First-principles data

## V2TaNbO8 [#6]
DFT-LDA results
mean Nb–neighbor distance (6 nearest neighbors): 2.017 Å

## B-niobium pentoxide
DFT (PBEsol) results
mean Nb–neighbor distance (6 nearest neighbors): 2.005 Å